According to r²SCAN+rVV10, Ga3AlNP3 in #25 (remark: doubtful) has an electron effective mass m* of 0.16 mₑ. According to HSE, Fr3KBr4 in #65 has an electron effective mass m* of 0.36 mₑ. At the GGA-PBEsol level, Mg5ZnSe3Te3 in #156 (+1.5% biaxial strain in the (11-20) plane, other dimensions held) shows an electron effective mass m* of 0.16 mₑ. According to r²SCAN, LaPtSbO6 in #149 (remark: doubtful) has an electron effective mass m* of 2.79 mₑ. At the HSE level, SnZn5Se2Te4 in P3m1 shows an electron effective mass m* of 0.72 mₑ. At the DFT-LDA level, AlInN2 in #156 shows an electron effective mass m* of 0.17 mₑ. At the r²SCAN level, CuInSnTe4 in #82 (remark: doubtful) shows an electron effective mass m* of 0.10 mₑ. According to GGA-PBEsol, Cs2KInH4 in #8 has an electron effective mass m* of 0.62 mₑ. At the r²SCAN level, Rb2SrCdBi2 in #115 shows an electron effective mass m* of 0.08 mₑ. At the r²SCAN level, Ca2TiSnO6 in #225 (remark: doubtful) shows an electron effective mass m* of 2.29 mₑ. At the r²SCAN level, La4Ti3O12 in #148 (remark: doubtful) shows an electron effective mass m* of 1.79 mₑ. According to vdW-DF-cx, Sr4PBiSe in I4mm (remark: doubtful: the gap is so narrow that the bands may be inverted) has an electron effective mass m* of 0.06 mₑ. At the vdW-DF2 level, MgZn4S3Se2 in #44 shows an electron effective mass m* of 0.15 mₑ. At the OFR2 level, HgAsP in R3m shows an electron effective mass m* of 0.23 mₑ. At the r²SCAN level, K2ZrTiO6 in #8 (+0.8% uniaxial strain along [100]) shows an electron effective mass m* of 1.67 mₑ. According to r²SCAN, MoWO6 in #99 (-2.4% uniaxial strain along [110]) (remark: doubtful) has an electron effective mass m* of 0.28 mₑ.